ordered Hf0.5Zr0.5O2 [Cmmm], (100) facet, 10.2 Å thick; DFT-PBEsol; surface energy 1.2 J/m2
Si4O7N [P1], short dopant–dopant distance; HSE06@PBE; calculated widest gap near the Fermi level 3.592 eV; calculated gap between filled and empty levels 1.134 eV; net spin moment of the cell 2 μB; largest spin moment on one atom 0.329 μB
GaAl4P5 [R3m], (11-20) surface, 5.8 Å film; DFT-PBE; surface energy 0.9 J/m2
ordered Sn0.75Ge0.25O2 [Immm]; DFT-r2SCAN; lattice constant a 6.253 Å; lattice constant b 6.617 Å; lattice constant c 6.634 Å
zinc-blende Si0.5Ge0.5, Sn incorporated on the Ge sublattice, site fraction 1/16; DFT-PBEsol (remark: doubtful: it includes the strain energy of another functional's geometry); substitution energy 0.4 eV
NbPb2AlO6 [Pmm2]; DFT-PBEsol; calculated band gap 1.8 eV
ω-Ti, (10-10) facet, 5.1 Å thick; DFT (LDA); density of states within about 0.2 eV of the Fermi level 1.706 states/eV per atom
ordered Ta0.5Nb0.5N [Imm2], (100) facet, 8.7 Å thick; MACE-MPA-0 (machine-learned potential); surface energy 2.6 J/m2
Sn2NiAg5 [Pmm2], Ge incorporated on the Sn sublattice (site 2 of 2), with 12.5% germanium; DFT (LDA); lattice constant a 4.577 Å; lattice constant b 5.657 Å; lattice constant c 5.109 Å; mean distance from the doped site to its 12 nearest neighbours 2.808 Å; change in volume per atom -0.507 %
rhombohedral Ni3S2, (0001) facet, 9.3 Å thick; DFT-PBEsol; surface energy 1.5 J/m2
AlMg2N2I [I-4m2], Co incorporated on the Mg sublattice (4-fold site), site fraction 1/10; DFT-PBEsol; net spin moment of the cell 3 μB; largest spin moment on one atom 2.292 μB
ordered Mg0.5Cd0.5Te [R3m], neutral Cd-on-Te antisite (next to 3 Cd and 1 Mg), 28-atom supercell under -2% (0001) biaxial strain ({111} of the parent cubic lattice), pure-element chemical potentials; PET-OMat-S (machine-learned potential); formation energy 2.8 eV
TaWSe4, neutral Ta vacancy in a sheet, 36-atom cell; DFT-r2SCAN (remark: doubtful); density of states within about 0.4 eV of the Fermi level 0.428 states/eV per atom
ordered Ga0.5Al0.5As0.75P0.25 [Fmm2]; PW91; energy of mixing from GaAlAs2 and GaAlP2 in the P-4m2 structure 3.782 meV/atom
ordered Hf0.25Zr0.75O2 [P-4m2], N incorporated on the O sublattice (site 2 of 4), with 6.25% nitrogen; DFT-PBEsol; lattice constant a 3.585 Å; lattice constant c 10.33 Å; mean distance from the doped site to its 2 nearest neighbours 2.105 Å; change in volume per atom 0.346 %
Sn3S2Se4 [Cm], 2D sheet, thickness of 2 layers; PBE+D3(BJ) (remark: doubtful); electron affinity 5.1 eV
Sc2Te3 [R-3m], 2D sheet, thickness of 3 layers; DFT-HSE06; ionization potential 5.5 eV
Mo2W [Fmmm], (100) facet, 4.7 Å thick; WC; density of states within about 0.2 eV of the Fermi level 1.471 states/eV per atom
BN [P-6m2], 2D sheet, thickness of 5 layers; rev-vdW-DF2; cleavage energy 0.4 J/m2
TlCu2Te2 [I4/mmm]; DFT-r2SCAN; density of states within about 0.2 eV of the Fermi level 0.345 states/eV per atom
ordered Hf0.5Ti0.5O2 [P21], (001) facet, 15.2 Å thick; DFT-PBEsol; mean distance to the nearest neighbour 1.936 Å; distance between the film's outermost nuclei 15.37 Å; shortest distance between two atoms 1.816 Å
SrNi2As2 [I4/mmm], under +3% of biaxial strain in the (001) plane (on the ordered crystal's own axes); DFT-r2SCAN; density of states within about 0.4 eV of the Fermi level 0.568 states/eV per atom
BiSbSe2Te [R3m], 2D sheet, 1-layer-thick film; rVV10; formation energy -0.2 eV/atom
rock-salt ScP [Fm-3m], (001) facet, 5.3 Å thick; DFT-PBEsol (remark: doubtful); density of states within about 0.2 eV of the Fermi level 0.080 states/eV per atom